Formula, System, Functional, Remark, Direct multiphonon capture cross-section at 300 K (electron capture at charge -2) [cm²]
bixbyite Y2O3, "Ge_Y, on the Y site with 6 O neighbours at a mean 2.28 Å, net spin 1 μB at charge -2 and 0 μB at charge -3", HISS + one-dimensional multiphonon theory with HSE06 coupling, "such values missed their lab check badly, and real capture can be far faster", 9.3e-21